{"formula": "Ti2GaC", "sg": "R3m", "xc": "PET-OMat-S (machine-learned potential)", "bulk elastic modulus [GPa]": 133}